Simulation summary

Within r²SCAN+rVV10, monoclinic As1 S2 Tl1 [Cc] is found to have a theoretical density of 5.43 g/cm^3, an energy above the convex hull of competing phases of 20 meV per atom and a cohesive energy of 3.20 eV per atom. When As1 S2 Tl1 (lorandite, P21/c) is measured, the density is 5.53 g/cm³ (specific gravity of mineral).
tetragonal H4 O2 Y3 [I4/mmm] was studied in DFT (PBE), where its theoretical density equals 4.33 g/cm^3, its energy above the convex hull of competing phases equals 66 meV per atom, its cohesive energy equals 4.79 eV per atom and its electronic DOS g(E_F) equals 0.30 per eV per atom.
tetragonal digallium pentatelluride (Ga2Te5) [I4/m] was studied in r²SCAN+rVV10, where its theoretical density equals 5.86 g/cm^3 and its cohesive energy equals 2.94 eV per atom. In experiments on it, the density is 5.85 g/cm³ (tetragonal).
monoclinic Co2 Cs1 Se6 Ta1 [C2] (spin-unpolarized) was studied in DFT (r2SCAN), where its theoretical density equals 5.41 g/cm^3 and its cohesive energy equals 4.06 eV per atom.
Within r²SCAN+rVV10, monoclinic As1 Cd2 Cl2 [C2/m] is found to have a theoretical density of 4.82 g/cm^3, an energy above the convex hull of competing phases of 41 meV per atom and a cohesive energy of 2.54 eV per atom.
rhombohedral C5 Sc2 Ti3 [R-3m] was studied in DFT (r2SCAN), where its theoretical density equals 4.40 g/cm^3, its energy above the convex hull of competing phases equals 124 meV per atom, its cohesive energy equals 6.72 eV per atom and its electronic DOS g(E_F) equals 0.35 per eV per atom.
Within r²SCAN+rVV10, tetragonal Ta3 Te2 [I4/mmm] is found to have a theoretical density of 11.86 g/cm^3, an energy above the convex hull of competing phases of 7 meV per atom, a cohesive energy of 6.29 eV per atom and an electronic DOS g(E_F) of 0.45 per eV per atom.
Within DFT (r2SCAN), monoclinic Au2 Cs2 Hg1 [Cm] is found to have a theoretical density of 7.08 g/cm^3, an energy above the convex hull of competing phases of 71 meV per atom and a cohesive energy of 1.99 eV per atom.
Within r²SCAN+rVV10, InBF4 [I41/amd] is found to have a theoretical density of 3.83 g/cm^3, an energy above the convex hull of competing phases of -94 meV per atom and a cohesive energy of 4.82 eV per atom.
Within r²SCAN+rVV10, CuAu-type copper gallium telluride is found to have a theoretical density of 5.99 g/cm^3 and a cohesive energy of 3.35 eV per atom. Experimentally, CuGaTe2 (I-42d) has a cohesive energy of 3.239 eV per atom (heat of atomization). Experimentally, CuGaTe2 (chalcopyrite, I-42d) has a density of 5.99 g/cm³.
Within r²SCAN+rVV10, orthorhombic Br2 Cs1 Hg1 I1 [Pmm2] is found to have a theoretical density of 5.56 g/cm^3 and a cohesive energy of 2.30 eV per atom.
Within r²SCAN+rVV10, rhombohedral In1 La1 Mg2 Te4 [R3m] is found to have a theoretical density of 4.73 g/cm^3, an energy above the convex hull of competing phases of 120 meV per atom and a cohesive energy of 3.62 eV per atom.